YCu₂Au₄Al (R-3m, no. 166)
functional: r2SCAN
L* value: 83
colour parameter a*: 11
CIELAB b* (+ yellow, − blue): 9
metric chroma C*ab: 15

HfZrNi₂Cu₂In₂ (P-4m2, no. 115)
functional: r2SCAN
mean Bader basin volume V_Bader of Hf: 13.9 Å3
mean Bader basin volume V_Bader of Zr: 14.1 Å3
mean Bader basin volume V_Bader of Ni: 15.8 Å3
mean Bader basin volume V_Bader of Cu: 14.8 Å3
mean Bader basin volume V_Bader of In: 18.0 Å3

Hf₂CuSi (P2₁/m, no. 11)
functional: r2SCAN
mean Bader basin volume V_Bader of Hf: 15.1 Å3
mean Bader basin volume V_Bader of Cu: 18.0 Å3
mean Bader basin volume V_Bader of Si: 20.6 Å3

Sr₂GeO₄ (P2₁/c, no. 14)
functional: r2SCAN
elastic modulus c11: 143 GPa
elastic modulus c12: 47.2 GPa
elastic modulus c13: 58.6 GPa
elastic modulus c22: 186 GPa
elastic modulus c23: 53.4 GPa
elastic modulus c33: 145 GPa

alpha-MnAs (P6₃/mmc, no. 194)
functional: r2SCAN
absorption cross section per unit volume of a small sphere in water from 400 to 700 nm: 23 μm²/μm³
absorption cross section per unit volume of a small sphere in water from 700 to 1350 nm: 6.0 μm²/μm³

Zr₆NbAu (I4/mmm, no. 139)
functional: r2SCAN
niobium electric field gradient (Vzz): -5.25 ×10²¹ V/m²
asymmetry parameter η of the Nb EFG tensor: 0.00
magnitude of e²qQ/h at the Nb site: 40.6 MHz
Nb NQR frequency ν_NQR (highest line): 6.77 MHz

Ca2AuGa12 (P4/mmm)
functional: r2SCAN
volume: 20 Å³/atom

Ba₂AsAt (R-3m, no. 166)
functional: HSE06
computed E_gap: 1.9 eV